{"compound": "auricupride (Cu3Au)", "system": "single-crystalline, specularity parameter p = 0, average over crystal orientations", "method": "r²SCAN + spin-orbit coupling + a Boltzmann size-effect model", "remark": "not checked against measurements; its bulk resistivity comes from a calculation that missed its lab check", "resistivity at 295 K for a film thickness of 5 nm [μΩ·cm]": 12.1, "resistivity at 295 K for a film thickness of 10 nm [μΩ·cm]": 8.13, "resistivity at 295 K for a film thickness of 20 nm [μΩ·cm]": 5.91, "resistivity at 295 K for a film thickness of 50 nm [μΩ·cm]": 4.45}
{"compound": "Pt2Mo-type VNi2", "system": "single-crystalline, specularity parameter p = 0, average over crystal orientations", "method": "PBEsol + a Boltzmann size-effect model", "remark": "not checked against measurements; its bulk resistivity comes from a calculation that missed its lab check", "resistivity at 295 K for a film thickness of 5 nm [μΩ·cm]": 31.4, "resistivity at 295 K for a film thickness of 10 nm [μΩ·cm]": 25.7, "resistivity at 295 K for a film thickness of 20 nm [μΩ·cm]": 22.8, "resistivity at 295 K for a film thickness of 50 nm [μΩ·cm]": 21.1}
{"compound": "SrCu2Si2", "space_group": "I4/mmm", "system": "single-crystalline, specularity parameter p = 0, average over crystal orientations", "method": "r²SCAN + spin-orbit coupling + a Boltzmann size-effect model", "remark": "not checked against measurements; its bulk resistivity comes from a calculation that missed its lab check", "resistivity at 295 K for a film thickness of 5 nm [μΩ·cm]": 22.0, "resistivity at 295 K for a film thickness of 10 nm [μΩ·cm]": 16.3, "resistivity at 295 K for a film thickness of 20 nm [μΩ·cm]": 13.2, "resistivity at 295 K for a film thickness of 50 nm [μΩ·cm]": 11.4}
{"compound": "Ca2MgPd2", "space_group": "Immm", "system": "averaged over orientations, single crystal with fully diffuse surfaces", "method": "RPBE + a Boltzmann size-effect model", "remark": "not checked against measurements; its bulk resistivity comes from a calculation that missed its lab check", "resistivity at 295 K for a film thickness of 5 nm [μΩ·cm]": 20.6, "resistivity at 295 K for a film thickness of 10 nm [μΩ·cm]": 14.2, "resistivity at 295 K for a film thickness of 20 nm [μΩ·cm]": 10.5, "resistivity at 295 K for a film thickness of 50 nm [μΩ·cm]": 8.17}